Computed values

4L-MoS2 with an AbA–BcB–CaC–AbA stacking sequence, stacking written from the bottom layer up, anion sites capitalized, field D/ε0 applied normal to the layers, positive toward the top, no relaxation in the field, top vacuum referenced to bottom vacuum after subtracting the applied potential ramp | rev-vdW-DF2 (remark: not checked against measurements) | electrostatic potential step at 2 V/nm 4000.2 mV
3-layer stack of H-MoTe2 in AbA BcB AbA stacking, stacking written from the bottom layer up, anion sites capitalized, field D/ε0 applied normal to the layers, positive toward the top, no relaxation in the field, top vacuum referenced to bottom vacuum after subtracting the applied potential ramp | rev-vdW-DF2 (remark: not checked against measurements) | electrostatic potential step at 2 V/nm 3836.8 mV
0°-aligned WSe2/WSe2 bilayer (bottom layer AbA, top layer BcB), stacking written from the bottom layer up, anion sites capitalized, field D/ε0 applied normal to the layers, positive toward the top, no relaxation in the field, top vacuum referenced to bottom vacuum after subtracting the applied potential ramp | LDA (remark: not checked against measurements) | electrostatic potential step at 2 V/nm 2178.4 mV
3-layer stack of InSe in AbbA BccB AbbA stacking, stacking written from the bottom layer up, anion sites capitalized, field D/ε0 applied normal to the layers, positive toward the top, no relaxation in the field, top vacuum referenced to bottom vacuum after subtracting the applied potential ramp | LDA (remark: not checked against measurements) | electrostatic potential step at 2 V/nm 4383.2 mV